Calculated properties

r²SCAN run on NbHfEuNaO6 (space group F-43m) finished: Eu atomic magnetic moment μ(Eu) = 6.80 μ_B, Nb atomic magnetic moment μ(Nb) = 0.04 μ_B
r²SCAN run on Ti2TaNb (space group F-43m) finished: Ta atomic magnetic moment μ(Ta) = -0.14 μ_B, Nb atomic magnetic moment μ(Nb) = -0.28 μ_B
r2SCAN+rVV10 run on MnCo2Te6 (space group C2/m) finished: Co atomic magnetic moment μ(Co) = -0.06 μ_B, Mn atomic magnetic moment μ(Mn) = 3.38 μ_B
r2SCAN+U run on Sr2TiNbO6 (space group C2/m) finished: Ti atomic magnetic moment μ(Ti) = 0.19 μ_B, Nb atomic magnetic moment μ(Nb) = 0.11 μ_B
r2SCAN+U run on KFePdF6 (space group P312) finished: Fe atomic magnetic moment μ(Fe) = 4.09 μ_B, Pd atomic magnetic moment μ(Pd) = -1.42 μ_B
r²SCAN run on NiMn2V3 (space group P4/mmm) finished: Mn atomic magnetic moment μ(Mn) = -2.49 μ_B, Ni atomic magnetic moment μ(Ni) = 0.49 μ_B
r²SCAN run on IrRuTaSc (space group F-43m) finished: Sc atomic magnetic moment μ(Sc) = -0.04 μ_B, Ru atomic magnetic moment μ(Ru) = 0.47 μ_B, Ir atomic magnetic moment μ(Ir) = 0.24 μ_B
r2SCAN+U run on CoCrP2O8 (space group P21/m) finished: Co atomic magnetic moment μ(Co) = 2.96 μ_B, Cr atomic magnetic moment μ(Cr) = -2.38 μ_B
r²SCAN run on AuPdFe (space group C2/m) finished: Fe atomic magnetic moment μ(Fe) = 3.28 μ_B, Pd atomic magnetic moment μ(Pd) = 0.31 μ_B, Au atomic magnetic moment μ(Au) = 0.04 μ_B
r2SCAN+rVV10 run on NbK6As4 (space group P63mc) finished: Nb atomic magnetic moment μ(Nb) = -0.10 μ_B
r²SCAN run on Ca2Co17 (space group R-3m) finished: Ca atomic magnetic moment μ(Ca) = -0.15 μ_B
r²SCAN run on MoNpScO6 (space group P42nm) finished: Np atomic magnetic moment μ(Np) = 2.57 μ_B, Mo atomic magnetic moment μ(Mo) = 0.54 μ_B
r2SCAN+rVV10 run on CrS2 (space group P-3m1) finished: Cr atomic magnetic moment μ(Cr) = 2.43 μ_B, S atomic magnetic moment μ(S) = -0.23 μ_B
r²SCAN run on TaMgBa2O6 (space group Fm-3m) finished: O atomic magnetic moment μ(O) = 0.17 μ_B
r²SCAN run on Pd6Mn2B (space group P4/mmm) finished: Mn atomic magnetic moment μ(Mn) = 4.31 μ_B
r2SCAN+U run on Bi2MnF11 (space group C2/c) finished: Mn atomic magnetic moment μ(Mn) = 2.43 μ_B
r2SCAN+U run on VZr11O24 (space group P1) finished: V atomic magnetic moment μ(V) = 0.76 μ_B
r2SCAN+U run on FeCeBa2O6 (space group Fm-3m) finished: Ce atomic magnetic moment μ(Ce) = 0.04 μ_B, Fe atomic magnetic moment μ(Fe) = 3.63 μ_B
r2SCAN+U run on UAcLi2F8 (space group I-4) finished: U atomic magnetic moment μ(U) = 2.53 μ_B
r²SCAN run on AgMg2Ba2 (space group C2/c) finished: Ba atomic magnetic moment μ(Ba) = 0.07 μ_B
r2SCAN+rVV10 run on SnLa3N (space group P63/mmc) finished: La atomic magnetic moment μ(La) = 0.12 μ_B, Sn atomic magnetic moment μ(Sn) = -0.05 μ_B
r2SCAN+U run on CrSrLiF6 (space group P312) finished: Cr atomic magnetic moment μ(Cr) = 2.41 μ_B
r²SCAN run on Sc10Sn3Bi3 (space group P-62m) finished: Sn atomic magnetic moment μ(Sn) = -0.05 μ_B, Bi atomic magnetic moment μ(Bi) = -0.04 μ_B
r²SCAN run on Ag2Ca4Ba (space group P21/m) finished: Ba atomic magnetic moment μ(Ba) = 0.03 μ_B